Simulation summary

- amorphous In-Ga mixed oxide with a molar In-to-Ga ratio of 1:5, Ga atom (bonded to 4 O; 2.77 Å from the defect) at interstitial H (charge +1; as a hydroxyl; nearest metals Ga at 2.3 Å, In at 2.4 Å, Ga at 2.5 Å, In at 2.7 Å and Ga at 2.8 Å): LAK on r2SCAN geometries (remark: such values missed their lab check; a learned potential made the glass) quadrupole coupling C_Q of ⁷¹Ga 21.4 MHz